Simulation summary

| formula | symmetry | case | method | calculated band gap [eV] |
|---|---|---|---|---|
| Ba4SrAu2S7O | No. 8 | +3% equibiaxial strain in (100) | hybrid DFT (HSE06) | 1.14 |